Simulation summary

Compound, Space group, System, Functional, Atomic volume [Å³/atom]
Zr₃Se₅Te, "R3, rhombohedral", under biaxial strain of -4.5% in the (0001) plane, r²SCAN+D3(BJ), 24.8
Pt₇Pd, "Fm-3m, cubic", -, PET-OMat-S (machine-learned potential), 15.6
Zr₆SiP₂, "P-62m, hexagonal", -, HSE, 18.8
CSe2, Pa-3, at 1.5 GPa, vdW-DF2, 28.8